Simulation summary

When a neutral indium monovacancy (VIn) (site 6 of 7) in In7As6Sb [P1, No. 1] (simulation box of 28 atoms) is calculated with r2SCAN, the calculated occupied-unoccupied gap is 0.000 eV. We ran HSE06 on RbNaLiAsCl6 [R3] and found that its mass per unit volume is 2.262 g/cc, its mean nearest-neighbor separation is 2.610 Å, its a-axis length is 6.613 Å, its c lattice constant is 23.43 Å, its Li–neighbour distance averaged over the 6 closest atoms is 2.619 Å and its Na–neighbour distance averaged over the 6 closest atoms is 2.769 Å. When the (001) face of Al2VO5 [Cmcm, No. 63] (4.8 Å thick layer) is calculated with N12 (remark: doubtful: it includes the strain energy of another functional's geometry), the γ_surf is 1.5 J m-2. When an arsenic atom occupying a phosphorus lattice site (AsP) in MgZnSi2P4 [I-4, No. 82] (sublattice concentration 1/16) is calculated with BEEF-vdW (remark: doubtful: it includes the strain energy of another functional's geometry), the substitution energy is 0.4 eV. When S substituting for C (site 1 of 2) in V4GaC3 [P63/mmc] (5.56% S) is calculated with HSE06, the density of states N(E) averaged over approximately E_F ± 0.4 eV is 0.314 states/eV per atom. We ran optB88-vdW on CaNi2Pd2Ga6 [Amm2, No. 38] and found that its calculated E_gap is 0.0 eV. We ran vdW-DF-C09 on Ir2AuZn4 [Cmmm, No. 65] and found that its density of states N(E) averaged over approximately E_F ± 0.4 eV is 0.299 states/eV per atom. We ran HSE06 on the (11-20) surface of Ti2AgCu3 [P3m1] (8.1 Å film) and found that its calculated E_gap is 0.0 eV. We ran r2SCAN on a gold atom occupying a tungsten lattice site (AuW) in WO3 [P-421m, No. 113] (sublattice concentration 1/8) (remark: doubtful) and found that its calculated widest band gap in the vicinity of the Fermi level is 0.478 eV. Experimentally, WO3 (P21/c) has a band gap of 2.7 eV (n-type). We ran PBEsol on a neutral oxygen monovacancy (VO) (3-fold site) in Cs2U2O7 [C2/m, No. 12] (simulation box of 33 atoms) and found that its calculated widest band gap in the vicinity of the Fermi level is 1.223 eV and its calculated occupied-unoccupied gap is 0.021 eV. We ran r2SCAN on a silver atom occupying a copper lattice site (AgCu) in Cu2InGaS4 [I-42m, No. 121] (x_Ag = 25%) and found that its a-axis length is 5.472 Å, its c lattice constant is 10.98 Å, its mean dopant-site bond length (CN = 4) is 2.496 Å and its relative change in mean atomic volume is 3.680 %. When a barium atom occupying a lanthanum lattice site (BaLa) in Ca3LaPd4 [P4/mmm, No. 123] (sublattice concentration 1/4) is calculated with HSE06 (remark: doubtful), the density of states N(E) averaged over approximately E_F ± 0.4 eV is 0.287 states/eV per atom.